GeSi2As [R-3m]
functional: r2SCAN+D4
modulus of rigidity (G): 34 GPa
modulus of elasticity: 81 GPa

La4As3 (110) surface [#220]
functional: r2SCAN+rVV10
surface energy per unit area: 1.13 J/m^2

BaMgMo3O8 [#186]
functional: r2SCAN+U
net spin moment: 0.00 μB/atom

ErMn4Fe2Sn6 [#35]
functional: r²SCAN
average volume per atom: 18.6 Å³ per atom

SrNi2Ge (0001) surface [#194], spin-unpolarized
functional: PBEsol
surface energy per unit area: 1.03 J/m^2

Ba2Sn [#225]
functional: r²SCAN
modulus of rigidity (G): 11 GPa
modulus of elasticity: 27 GPa

inverse perovskite Sr3GeO (001) surface [#62]
functional: r2SCAN+rVV10
remark: perhaps lowered by a distortion
surface energy per unit area: 0.75 J/m^2

PbZr4S7 [R-3m]
functional: a learned potential, on a structure that the potential relaxed and DFT didn't
volume after relaxation with a machine-learning interatomic potential instead of DFT: 22.17 Å³ per atom
MLIP formation energy (MLIP-relaxed structure, no DFT relaxation): -1.573 eV atom⁻¹
MLP-predicted formation energy with respect to competing phases for a structure relaxed by the MLP only, without DFT: 70 meV per atom

NaPrSnSe3 [#44]
functional: r2SCAN+rVV10
remark: 4f levels left out
calculated band gap: 1.36 eV

KMoO2 [#166], temperature: 300
functional: r2SCAN+U
remark: without scattering by spins
phonon thermal conductivity κph in the direction where it is highest, from the Boltzmann equation with r2SCAN+U at 300 K: 16.13 W m⁻¹ K⁻¹
average κL at 300 K without isotope scattering (r2SCAN+U, phonon BTE): 13.48 W m⁻¹ K⁻¹
lattice thermal conductivity along the a axis at 300 K from the Boltzmann transport equation with r2SCAN+U: 16.13 W m⁻¹ K⁻¹
b-axis lattice thermal conductivity κl at T = 300 K from Boltzmann transport theory at the r²SCAN+U level: 16.13 W m⁻¹ K⁻¹
κph ∥ c (300 K, BTE, r2SCAN with Hubbard U): 6.52 W m⁻¹ K⁻¹

In3AsSe3 [#8]
functional: TASK
calculated difference between the minimum direct gap and the fundamental gap with the TASK functional: 0.03 eV

Ge7Se8 [Amm2]
functional: r2SCAN with independent particles and HSE06's gap, at long wavelengths
Δn(ω→0) in the IPA: 0.328
index of refraction n(λ → ∞) at the independent-particle level: 2.99

WB2S4 [#143]
functional: r2SCAN+rVV10
ΔHf: -0.65 eV atom⁻¹

LiGdTi2O6 [#36]
functional: a learned potential, harmonic, on a structure that the potential relaxed and DFT didn't
lowest cell-doubling zone-boundary phonon frequency (MLIP, imaginary modes shown as negative): 12 cm⁻¹
average phonon frequency from a machine-learning interatomic potential: 367 cm⁻¹
EZP (ML potential): 68.3 meV per atom

B2AsP [#122]
functional: HSE06
average volume per atom: 12.5 Å³ per atom

Ca2InN [#63]
functional: PBEsol
mass density: 4.06 g/cm^3
energy relative to the most stable decomposition products: -17 meV per atom
density of states at the Fermi energy: 0.31 per eV per atom
lab value: Ca2InN (orthorhombic): density 3.915 g/cm³ (single crystal, 160 K, X-ray density from lattice parameters)

Re2Al3Si [#99]
functional: r²SCAN
modulus of rigidity (G): 111 GPa
modulus of elasticity: 283 GPa

CoV2Se4 [C2/m]
functional: Boltzmann equation in r2SCAN
wave-like tunneling fraction of the lattice thermal conductivity at 300 K calculated with r2SCAN: 4.00 %
mean relative phonon linewidth at 300 K (r2SCAN): 1.5 %

CuAg2Zn3 [P4/mmm]
functional: r²SCAN
average volume per atom: 14.5 Å³ per atom

V2Mo3H [#119]
functional: r²SCAN
net spin moment: 0.00 μB/atom

AgCu3O2 [Cmce], temperature: 600, bands: hse06, carriers: holes, doping: 19
functional: strained cells' levels (r2SCAN, without spin-orbit coupling)
deformation potential constant for holes: 4.1 eV

Sr4Al6WO16 [I-4], temperature: 600
functional: Boltzmann equation in PET-MAD, on a structure that the potential relaxed and DFT didn't
average phonon broadening relative to mode frequency at 600 K from the BTE with a machine-learning force field: 16.30 %

Ca12N [#164]
functional: PBEsol
net spin moment: 0.00 μB/atom

SrMgOTe [#186]
functional: r²SCAN
net spin moment: 0.00 μB/atom